Computed values

Crystal; Case; Method; Remark; Out-of-plane electric field in the film (negative if it opposes the polarization) [MV/cm]
a shorted capacitor of wurtzite Al0.67Sc0.33N (0001) between Pt(111) electrodes; 8 cation planes thick, ordered alloy with zigzag chains of the rarer cation, fcc Pt strained to fit the film, abrupt single-domain model, with Hf in place of all the outermost cations at its top interface, polarized toward the top interface; PBEsol on r2SCAN+rVV10 geometries; not checked against measurements; -3.0